DFT results

According to PBE0-D3(BJ) on r2SCAN+rVV10 geometries, the reaction Si-N + H2S → Si-SH + H-N of one molecule with one Si-N bond in amorphous phase of Si3N4 (lowest of all such bonds tested) (remark: the same calculation in r2SCAN+rVV10 missed its lab check on reaction energies; a learned potential made the glass; the attacked bond doesn't fully break) has a ΔE_r with respect to the isolated gas molecule and the empty glass host (exothermic if < 0) of -0.11 eV. At the optB88-vdW//rev-vdW-DF2 level, the step in which adsorbed Al(CH3)2Cl2 and adsorbed RhCl2 react to give adsorbed Al(CH3)Cl2 and adsorbed Rh(CH3)Cl2 on Al/Rh-terminated RhAl(110) (remark: this method puts whole depositions too far uphill) shows a ΔE_rxn (species adsorbed separately) of -0.11 eV. At the rev-vdW-DF2 level, the reaction CH3C(O)2CHC(CH3)O* → acac* + O* on Co(0001) (acac: acetylacetonate) (remark: not checked against measurements) shows a ΔE_rxn (species adsorbed separately) of -0.85 eV. According to HSE06-D3(BJ)//r2SCAN+rVV10, the reaction Si-H* + Ru(C6H6)(chd) → Si-Ru(chd)(C6H6·H)* (Ru(C6H6)(chd) = (benzene)(1,3-cyclohexadiene)ruthenium) on Si(100)-(2×1), with one H on each dimer atom (1.18 nm² cell) (remark: not checked against measurements) has a reaction energy before product desorption, relative to the separated reactants of -0.80 eV. At the optB88-vdW//rev-vdW-DF2 level, the reaction C2H5* → CH3CH* + H* on Rh(111) (remark: not checked against measurements) shows a ΔE_rxn (species adsorbed separately) of -0.18 eV. At the rev-vdW-DF2 level, the reaction of adsorbed RuCl4 with adsorbed Al to form adsorbed RuCl3 and adsorbed AlCl on the Al-terminated (100) facet of RuAl (remark: this method puts whole depositions too far uphill; a bond is so stretched that an adsorbate may be little more than its pieces) shows a ΔE_rxn (species adsorbed separately) of -0.12 eV. At the RPBE//rev-vdW-DF2 level, surface decomposition of Al(CH3)BrCl* to Al(CH3)Br* + Cl* on the Al termination of Al3Ti(110) (remark: this method puts whole depositions too far uphill) shows a ΔE_rxn (species adsorbed separately) of 0.13 eV. According to rev-vdW-DF2, the surface reaction SiHN(C(CH3)(NCH3))(CH3)(ads) → SiN(C(CH3)(NCH3))(CH3)(ads) + H(ads) on CoSi2(111) with Si termination (remark: not checked against measurements) has a ΔE_rxn (species adsorbed separately) of -0.38 eV. According to r2SCAN+rVV10, the reaction Mo(CO)6 → Mo(CO)5* + CO* at a full inhibitor layer of CF3COOH (bound by CF3COOH → C2OF3* + O* + ½ H2; 3.4 per nm²) on bare W(110) surface (1.48 nm² of surface per supercell) (remark: not checked against measurements; the inhibitors move aside, over an unknown barrier) has a reaction energy before product desorption, relative to the separated reactants of -0.83 eV. At the r2SCAN+rVV10 level, the reaction Mg-O + H2O → Mg-OH + H-O of one molecule with one Mg-O bond in amorphous phase of CaMgSi2O6 (at one 1.91 Å bond picked as typical, with the attacked Mg bonded to 4 O, and the leaving O to 1 Si, 1 Mg and 1 Ca at angles of 98° and 142° to the bond) (remark: this method missed its lab check on reaction energies; a learned potential made the glass; other bonds change too; the search is unsure in glasses with a metal; the attacked bond doesn't fully break) shows a ΔE_r with respect to the isolated gas molecule and the empty glass host (exothermic if < 0) of 0.62 eV. According to RPBE//rev-vdW-DF2, the surface reaction Al(acac)Cl(ads) → AlCl(ads) + acac(ads) on the Al/Co termination of CoAl(110) (acac: acetylacetonate) (remark: this method puts whole depositions too far uphill; the program warned about an electronic state) has a ΔE_rxn (species adsorbed separately) of 0.42 eV. At the optB88-vdW//r2SCAN+rVV10 level, the reaction Mo(CO)6 → Mo(CO)5* + CO* at a full inhibitor layer of 2,2,6,6-tetramethyl-3,5-heptanedione (enol) (bound by Hthd → C11H19O2* + ½ H2; 1.3 per nm²) on bare Mo(110) surface (1.54 nm² of surface per supercell) (remark: not checked against measurements) shows a reaction energy before product desorption, relative to the separated reactants of -3.84 eV. According to rev-vdW-DF2, the loss of one H atom from adsorbed CH2N to the Ru(10-11) surface, leaving HCN* and H* (remark: not checked against measurements) has a ΔE_rxn (species adsorbed separately) of -0.27 eV. According to RPBE//rev-vdW-DF2, the surface reaction BBB_ads → B2_ads + B_ads on NiAl(110), Al/Ni termination (remark: not checked against measurements; the surface itself rearranges) has a ΔE_rxn (species adsorbed separately) of 0.38 eV. At the r2SCAN+rVV10 level, the reaction O-H* + HfCl4 → O-HfCl3* + HCl at a full inhibitor layer of bis(dimethylamino)dimethylsilane (bound by SiMe2(NMe2)2 + 2 H* → SiC4H13N* + C2H7N; 2.0 per nm²), less one molecule per cell, on a-WO3 surface (4.1 OH nm⁻²) representing the native oxide of tungsten (1.46 nm² of surface per supercell) (remark: not checked against measurements; one patch of a glass that a learned potential made) shows a reaction energy before product desorption, relative to the separated reactants of -2.11 eV and a reaction energy from the separated reactants to the separated products of -1.66 eV. According to optB88-vdW//rev-vdW-DF2, Rh(CH2CHCH2)2* ⟶ Rh(CH2CHCH2)(CH2CCH2)* + H* at the Si-terminated (011) facet of RhSi (MnP structure type, lattice constants b < a < c) (remark: this method puts whole depositions too far uphill) has a ΔE_rxn (species adsorbed separately) of -0.01 eV. At the r2SCAN+rVV10 level, the reaction Ru(chd)(CO)3 → Ru(chd)(CO)2* + CO (Ru(chd)(CO)3 = tricarbonyl(1,3-cyclohexadiene)ruthenium) on amorphous Ta2O5 with 4.7 OH per nm² (1.27 nm² cell) (remark: not checked against measurements; one patch of a glass that a learned potential made; the slab has a lower form) shows a reaction energy before product desorption, relative to the separated reactants of 0.19 eV, a reaction energy from the separated reactants to the separated products of 0.41 eV and an energy of desorption of the volatile product of 0.22 eV. At the r2SCAN on r2SCAN+rVV10 geometries level, the reaction Ga-O + HF → Ga-F + H-O of one molecule with one Ga-O bond in amorphous phase of InGaZnO4 (breaking one 1.89 Å bond picked to give a low-energy product, where the target Ga has 5 bonds to O and the outgoing O has 2 to Ga and 1 to Zn, the breaking one meeting the others at 96° and 149°) (remark: the same calculation in r2SCAN+rVV10 missed its lab check on reaction energies; a learned potential made the glass; other bonds change too; the search is unsure in glasses with a metal; the molecule falls apart with no barrier; the attacked bond doesn't fully break) shows a ΔE_r with respect to the isolated gas molecule and the empty glass host (exothermic if < 0) of -1.29 eV. At the HSE06-D3(BJ)//r2SCAN+rVV10 level, the reaction imidazole → N2C3H3* + H* (by N-H scission) on amorphous HfO2 with 6.7 OH per nm² (1.19 nm² cell) (remark: not checked against measurements; one patch of a glass that a learned potential made) shows a reaction energy before product desorption, relative to the separated reactants of -0.97 eV. At the optB88-vdW//r2SCAN+rVV10 level, the reaction Ru(dmbd)(CO)3 → Ru(dmbd)(CO)2* + CO* (Ru(dmbd)(CO)3 = tricarbonyl(2,3-dimethylbutadiene)ruthenium) at a full inhibitor layer of acetic acid (bound by AcOH → C2H3O2* + ½ H2; 6.7 per nm²) on bare Cu(111) surface (1.48 nm² of surface per supercell) (remark: not checked against measurements; a product has no bond to the surface, and might desorb; a surface atom is drawn up, over an unknown barrier) shows a reaction energy before product desorption, relative to the separated reactants of 1.23 eV. According to rev-vdW-DF2//r2SCAN+rVV10, the reaction [C6H6N]* + Hf(NMe2)4 → NMe2* + [C6H6N]Hf(NMe2)3* (Hf(NMe2)4 = tetrakis(dimethylamido)hafnium) at a full inhibitor layer of aniline (bound by aniline + OH* → C6H6N* + H2O; 2.3 per nm²) on hydroxylated monoclinic ZrO2(-111) with 4.5 bridging OH nm⁻² (1.33 nm² of surface per supercell) (remark: not checked against measurements; in the adsorbed product the ligand only bridges to the surface) has a reaction energy before product desorption, relative to the separated reactants of -0.39 eV. At the rev-vdW-DF2 level, the elementary step *CH3O → *HCHO + *H on tetragonal-phase MoSi2(110) with mixed Mo/Si termination (remark: not checked against measurements) shows a ΔE_rxn (species adsorbed separately) of -0.02 eV. At the optB88-vdW//rev-vdW-DF2 level, the dissociation of cyclo[C(CH2)CHCHCHCH]* into cyclo[C(CH2)CCHCHCH]* and H* on the Si-terminated PtSi(011) surface (axes b < a < c) (remark: not checked against measurements) shows a ΔE_rxn (species adsorbed separately) of 0.43 eV. According to RPBE//rev-vdW-DF2, the reaction CHC* + O* → C2* + OH* on Pt(111) (remark: not checked against measurements) has a ΔE_rxn (species adsorbed separately) of 0.82 eV.